Calculated properties

orthorhombic Br1 Cs2 I3 Sn1 [Immm], (100) surface, 5.8 Å thick layer by hybrid DFT (HSE06) => electron affinity 2.79 eV
tetragonal Ga4 Ge1 Sb2 Te1 [I-42m], (100) surface, 15.1 Å thick layer by DFT (r2SCAN) => electron affinity 3.93 eV